DFT results

Zr3N4 in No. 166 by evGW0@r2SCAN → calculated band gap 1.55 eV [observed: Zr3N4 (phase not stated): band gap 2.2 eV (approximate value)]
CdSe in No. 11, at 1.5 GPa by HSE → calculated band gap 0.95 eV [observed: CdSe (phase not stated): band gap 1.7 eV (n-type electrode)]
Al2AsBi in R3m, on the lattice of Al2AsSb by HSE → calculated band gap 0.61 eV
LuZnNO in No. 123 by M06-SX → calculated band gap 1.52 eV
Y3AgAuIn in No. 139 by r²SCAN → calculated band gap 0.00 eV
LiBiS2 in No. 166 by evGW@r2SCAN → calculated band gap 2.23 eV
TaAu in No. 129, +1.2% uniaxial strain along [100] by GGA-PBEsol → calculated band gap 0.00 eV
hcp Ar in P63/mmc, at 8 GPa by evGW0@r2SCAN → calculated band gap 14.05 eV [observed: Ar (fcc, Fm-3m) at ambient pressure: band gap 14.2 eV]
Ga2S5 in No. 12 by HSE06+D3(BJ) → calculated band gap 2.11 eV
BaSrAuSb in F-43m by GGA-PBEsol → calculated band gap 0.52 eV
V2Nb2CN3 in No. 38 by HISS → calculated band gap 0.00 eV
ZnCd3Al4As4O4 in No. 1 by HSE → calculated band gap 1.18 eV
Ta2Ru3 in No. 69 by r²SCAN → calculated band gap 0.00 eV
In4Ga2Sb5As in No. 156 by HSE → calculated band gap 0.00 eV
GaSBr in C2/m by HSE06+D3 → calculated band gap 3.52 eV
paramontroseite VO2, +2.4% biaxial strain in the (010) plane, other dimensions held by HSE12s (remark: doubtful) → calculated band gap 1.92 eV [observed: unstrained VO2 (monoclinic M1, P21/c): optical gap 0.6 eV]
Pt2Ge in No. 139 by HSE12 → calculated band gap 0.00 eV
LaRu2GeSi in I4mm by HSE12s → calculated band gap 0.00 eV
Y2PdNiAl4 in No. 38, on the lattice of Y2PdAuAl4 by GGA-PBEsol → calculated band gap 0.00 eV
LiAgGa2S4 in No. 82 by TASK → calculated band gap 3.41 eV
W2IrCu in No. 69 by TM → calculated band gap 0.00 eV
LaYCoNiSe6 in R3 by HSE → calculated band gap 0.00 eV
BeCu2GeSe4 in I-42m by PBEsol+D3(BJ) → calculated band gap 0.00 eV
Nb3Te2 in No. 139, -2% biaxial strain in the (001) plane by HSE06+D3(BJ) → calculated band gap 0.00 eV